DFT results

bare bixbyite Y2O3(111), C atom (in C2H5O; bonded to 3 H and C) of reacted EtOH (split into C2H5O (on Y) and H (on O)), coverage 0.52 per nm² by HSE06 ΔSCF on r2SCAN+rVV10 geometries (remark: its lab check passed, but had no case like this; other products may be lower) → C 1s binding energy (referenced to the vacuum level of the adsorbate-free surface, calibrated to one measured line) 290.24 eV
Ir(111), with a quarter layer of O in fcc hollows (2×2), band of the umbrella of CH3 bonded to Pt (the higher in wavenumber of 2 such; one mode per cell) at the reacting site after the step Pt(MeCp)Me3 → C9H15Pt* + H* (Pt(MeCp)Me3 dissociates at a C-H bond of the ring's methyl), 1.0 nm² cell by r2SCAN+rVV10 (remark: not checked against measurements; the product may have lower forms) → per-cell infrared absorption intensity for light polarized normal to the surface 33 km/mol
non-crystalline Ga-Zn oxide of metal composition Ga:Zn = 5:1, Ga atom (bonded to 4 O at 1.81 to 1.92 Å), quenched, defect-free, sample ID 8 by r2SCAN (remark: such values missed their lab check; a learned potential made the glass) → NQCC C_Q for Ga-71 15.3 MHz, η_Q 0.32
β-Ga2O3, Ga vacancy adjacent to interstitial H, 4-fold O-coordinated Ga site, mean distance 1.84 Å, total magnetic moment 2 μB for q = +2 and 1 μB for q = +1 by HISS (remark: the same atoms are lower as another defect; such values missed their lab check) → structural relaxation energy of the q = +2 state from the atomic positions of the q = +1 state 1.70 eV, structural relaxation energy of the q = +1 state from the atomic positions of the q = +2 state 2.85 eV
the reaction MoCp2Cl2(g) + 2 CH3CH2OH(g) → Mo(s) + 2 CpH(g) + 2 CH3CHO(g) + 2 HCl(g) by ωB97M(2) with measured sublimation enthalpies (remark: the same calculation in ωB97M-V missed its lab check) → enthalpy change of the reaction at 298 K 2.69 eV
HfZrO4 (Pc), Rh incorporated on the Hf sublattice, polar orthorhombic phase, Hf and Zr in alternate (001) planes, charge +1, spin 1, about C1 symmetry, nucleus: Rh with 6 O at 1.80 to 2.07 Å, part of the defect and with the most spin by HSE06 (remark: transition-metal guests' couplings missed their lab check; the orbital term is left out, and may be large) → smallest-magnitude principal value of the ¹⁰³Rh hyperfine tensor 16.8 MHz, principal component of the ¹⁰³Rh A tensor intermediate in absolute value 45.6 MHz, largest-magnitude principal value of the ¹⁰³Rh hyperfine tensor 50.9 MHz, A_iso,cp(¹⁰³Rh) 12.0 MHz
Al7BN8 (Cm), Er on B's site, an ordered alloy by HSE06 (remark: this charge state isn't settled) → distance between Er and its nearest neighbor N in the 0 charge state 2.18 Å, Er dopant offset from the lattice site at q = 0 0.18 Å, distance between Er and its nearest neighbor N in the -2 charge state 2.17 Å, Er dopant offset from the lattice site at q = -2 0.16 Å
α-cristobalite SiO2(101) slab with 4.9 single Si–OH groups per square nanometer of surface, reaction O-WCl5* + H2O → O-WCl4(OH)* + HCl (co-reactant's ligand exchange; following O-H* + WCl6 → O-WCl5* + HCl; the grafted W is bonded to one O of the surface), in-plane supercell area of 1.63 nm² by transition-state theory on RPBE//r2SCAN+rVV10 (remark: r2SCAN+rVV10 missed its lab check on barriers) → log10 of the rate constant (s⁻¹) for reaction from the adsorbed state at 300 °C 0.6, log10 of the rate constant (s⁻¹) for reaction from the adsorbed state at 400 °C 2.3
formation of adsorbed 1,5-cyclooctadiene and H* from cyclo[CH2CH2CH2CHCH2CH2CHCH]* on Rh(100), cod: 1,5-cyclooctadiene by r2SCAN+rVV10//rev-vdW-DF2 (remark: the same calculation in rev-vdW-DF2 missed its lab check) → activation barrier relative to the adsorbed reactant 0.45 eV
wurtzite Al0.75Sc0.25N with Mg on 8.33% of the cation sites and Hf on 8.33% of the cation sites, stress-free, one quasi-random Al28Sc12Hf4Mg4N48 cell, uniform polarization reversal through the layered hexagonal structure by r2SCAN+rVV10 (remark: not checked against measurements) → energy barrier to polarisation reversal, ΔE_b 52.0 meV per formula unit, reaction energy of polarization switching, E_final − E_initial, without dopant rearrangement 5.8 meV per formula unit, P_s = ΔP/2 along the c axis 104.5 μC/cm2
saturated GaN(10-10) with one Ga–NH2 bond per topmost Ga and one N–H bond per topmost N, band of the wag of NH2 bonded to Ga (2 modes per cell) at the reacting site before the step N-H* + SiMe3(NMe2) → N-SiMe3* + HNMe2, in-plane cell area of 1.0 nm² by PBEsol (remark: not checked against measurements) → per-cell infrared absorption intensity for light polarized normal to the surface 10 km/mol
aminated monoclinic HfO2(001) slab with 3.8 NH2 and 3.8 OH per nm², both in bridge sites, O atom (in ClMoO2; bonded to Mo, and to Hf of the surface) of the adsorbed product of the step N-H* + MoO2Cl2 → N-MoO2Cl* + HCl, adsorbed at an areal density of 0.95/nm² by HSE06 ΔSCF on r2SCAN+rVV10 geometries (remark: its lab check passed, but had no case like this; the surface is metastable, as it has a lower form; the product may have lower forms) → E_B(O 1s) − E_B(substrate O 1s) 0.20 eV